Calculated properties

hydroxylated monoclinic ZrO₂(-111) surface (4.5 bridging OH/nm²), surface Zr atom (bonded to 6 O and H; 1.6 Å below the adsorbate-free surface's top heavy atom) beside intact adsorbed SiHMe3, at a coverage of 0.75/nm² / r2SCAN+rVV10 / shortest bond length Zr-O 2.00 Å / longest bond length Zr-O 2.32 Å / bond length Zr-H 2.26 Å